Calculated properties

Formula, Space group, Functional, Result
MoOsSe2Te2, P2/m, PBE, density of electronic states g(E) within roughly 0.2 eV on either side of the Fermi level 0.542 states/eV per atom
monoclinic TiTaGe2Si2, "C2, #5", PBEsol, heat of formation -0.50 eV atom⁻¹